Crystal; Symmetry; Theory; Remark; Result
Nb4AlSnC2; P-6m2, no. 187; PBEsol; -; "density of states within about 0.2 eV of the Fermi level 0.439 states/eV per atom; shear modulus (Hill average) 104.0 GPa; Young's modulus (Hill average) 260.3 GPa; elastic constant C11 300.6 GPa; elastic constant C12 94.93 GPa; elastic constant C13 125.7 GPa"
CSi5; I-4m2, no. 119; r2SCAN; -; density of states within about 0.2 eV of the Fermi level 0.032 states/eV per atom
LaNiAl2; Cmcm, no. 63; BEEF-vdW; -; density of states within about 0.2 eV of the Fermi level 0.617 states/eV per atom
SrAg4P2; R-3m; PBEsol; without LO-TO splitting; highest zone-center phonon frequency 236 cm-1